Computed values

Task: estimate the r2SCAN+rVV10 result for TaNbO2NF3 (Pnma).
Answer: heat of formation -2.87 eV atom⁻¹

Task: estimate the DFT-r2SCAN result for Zr2TaSi2 (P4/mbm).
Answer: heat of formation -0.88 eV atom⁻¹

Task: estimate the HSEsol result for NaAcMg4Zn12N12 (P3).
Answer: heat of formation -0.27 eV atom⁻¹

Task: estimate the DFT-r2SCAN result for Pd19Tl5 (Pmmm).
Answer: heat of formation -0.20 eV atom⁻¹

Task: estimate the r2SCAN+rVV10 result for Cs2AuGa7 (R-3m).
Answer: heat of formation -0.13 eV atom⁻¹

Task: estimate the r2SCAN+rVV10 result for ReN2H (P3m1).
Answer: heat of formation -0.27 eV atom⁻¹

Task: estimate the DFT-HSE06 result for ZnGa4SnSi3O15 (P2_1/m).
Answer: heat of formation -2.20 eV atom⁻¹

Task: estimate the r2SCAN+rVV10 result for Ga16V2O29 (P321).
Answer: heat of formation -2.15 eV atom⁻¹

Task: estimate the r2SCAN+rVV10 result for Ge2W8Se13S16 (P-1).
Answer: heat of formation -0.55 eV atom⁻¹

Experiment gives Zr3Si2 (P4/mbm) a formation enthalpy of -92 kcal/mol (tetragonal).
Q: What does DFT-r2SCAN give for Zr3Si2 (P4/mbm)?
A: The heat of formation is -0.93 eV atom⁻¹.

Task: estimate the DFT-r2SCAN result for AgTeO3 (P2_1/m).
Answer: heat of formation -0.80 eV atom⁻¹

Task: estimate the DFT-r2SCAN result for Sc2ZrMoN4 (P2/c).
Answer: heat of formation -1.71 eV atom⁻¹

Task: estimate the DFT-r2SCAN result for Nb2Al2C (P6_3/mmc).
Answer: heat of formation -0.41 eV atom⁻¹

Q: What does r2SCAN+D4 give for 2H-tantalum(IV) selenide (P6_3/mmc)?
A: The heat of formation is -0.94 eV atom⁻¹.

Task: estimate the r2SCAN+rVV10 result for HgCd2Te3 (Cmc2_1).
Answer: heat of formation -0.39 eV atom⁻¹

Task: estimate the BEEF-vdW result for Ir2Zn2B (Immm).
Answer: heat of formation -0.27 eV atom⁻¹